At the PET-MAD, in a cluster expansion on structures that the potential relaxed and DFT didn't level, Be4Au3Pd in R3 (pair: Au Pd) (remark: not scaled to DFT) shows an antisite concentration at 1000 K from a DFT-scaled cluster expansion of a machine-learned potential of 74.9 % and an E_ord (MLIP-CE, scaled to DFT) of 2 meV/atom. According to PET-MAD scaled to r2SCAN, in a cluster expansion on structures that the potential relaxed and DFT didn't, Nb2Ti3C3N2 in R-3m (pair: C N) has an antisite concentration at 1000 K from a DFT-scaled cluster expansion of a machine-learned potential of 18.9 % and an E_ord (MLIP-CE, scaled to DFT) of 46 meV/atom.